{"formula": "W2S3Se", "sg": "P3m1", "case": "Bi substituting for W (next to 6 S), 1 in 8", "xc": "r2SCAN+rVV10", "remark": "doubtful", "net spin moment of the cell [μB]": 0.166, "largest spin moment on one atom [μB]": 0.042}